Computed values

the reaction Si(CH3)(N(C(CH3)(NCH3))(CH3))* → SiN(C(CH3)(NCH3))(CH3)* + CH3* on Ni(111); rev-vdW-DF2; Si-C distance in the transition state (breaking bond): 2.48 Å; magnitude of the transition state's imaginary frequency (rigid slab): 121 cm-1; net Bader charge on the adsorbate in the transition state: 0.44 e; zero-point correction to the forward barrier: -0.03 eV